formula & system & theory & remark & result \\
\hline
regular Si-N bond near the interface of nitrided SiO$_{2}$ on the Si(110) surface & 0.2 Å into the amorphous SiO2 from interface 1, total charge 0, reaction: Si-N + H2 → Si-H + H-N & HISS & one path at one site in one model; may include a change elsewhere in the stack; not checked against measurements & forward barrier 1.20 eV; reverse barrier 2.08 eV; reaction energy (final less initial state) -0.87 eV \\
unsaturated As bond with As, Ga and In back-bonds, one each, near the interface of Al$_{2}$O$_{3}$ on As-terminated In$_{0.5}$Ga$_{0.5}$As(001) & 1.3 Å into the In0.5Ga0.5As from interface 1, the upper As-terminated (001) face of In0.5Ga0.5As against Al2O3, total charge 0, reaction: among the atoms of As-H + HCl, a step that breaks As-H and As-H and forms H-H & DFT-r2SCAN & one path at one site in one model; a more direct path may be much lower; not checked against measurements & forward barrier 1.83 eV; reverse barrier 1.05 eV \\
a Si dangling bond (backed by two Si and one Ge) near the interface of SiO2 on Si0.5Ge0.5(001) strained to Si & 0.8 Å into the Si0.5Ge0.5 from interface 2, total charge 0, reaction: Si-H + H2O → Si-OH + H2 & r²SCAN+rVV10 & one path at one site in one model; not checked against measurements & forward barrier 1.20 eV; reverse barrier 1.38 eV; reaction energy (final less initial state) -0.18 eV \\
O vacancy near the SiO$_{2}$/Si$_{0.75}$Ge$_{0.25}$(001) interface, with Si$_{0.75}$Ge$_{0.25}$ strained to Si & 0.9 Å into the Si0.75Ge0.25 from interface 1, total charge 0, reaction: Si-Si + HCl → Si-Cl + H-Si & DFT-r2SCAN & one path at one site in one model; an end point may not be fully relaxed; more than one step, with one saddle converged; not checked against measurements & forward barrier 0.52 eV; reverse barrier 1.68 eV \\
C₃≡Si• centre near the nitrided SiO$_{2}$/4H-SiC interfaces on the polar faces & 0.7 Å into the 4H-SiC from interface 1, the Si face, (0001), of 4H-SiC against nitrided SiO2, total charge -1, reaction: Si-H + H in a bond of the channel → bare Si + H2 & DFT-r2SCAN & one path at one site in one model; only one step of a longer route, starting from an intermediate; the same calculation in HSE06 missed its lab check & forward barrier 1.49 eV; reverse barrier 0.78 eV; reaction energy (final less initial state) 0.71 eV \\